{"formula": "zinc blende boron phosphide", "sg": "F-43m", "case": "Zr dopant on a B site, relaxed off-site Zr configuration, +1 charge state", "xc": "DFT (PBEsol)", "remark": "from a small supercell, whose images affect the defect strongly", "d(Zr–P) for the 3 closest P neighboring Zr or its starting site [Å]": 2.33, "Zr–P bond-stretching force constant k (3 closest P among the neighbours of Zr and of its original site) [eV/Å²]": 16.6, "d(Zr–B) for the 3 closest B neighboring Zr or its starting site [Å]": 2.55, "Zr–B bond-stretching force constant k (3 closest B among the neighbours of Zr and of its original site) [eV/Å²]": 3.1, "zirconium–phosphorus separation for the 4th closest P in the combined coordination environment of Zr and its unrelaxed site [Å]": 2.73, "Zr–P stretching force constant for the 4th nearest P among the neighbors of Zr and of its initial site [eV/Å²]": 4.2}